First-principles data

P1 Pd1 Sc1 in #189, (101̄0) surface, thickness t = 17.0 Å
functional: DFT (r2SCAN)
work function: 2.9 eV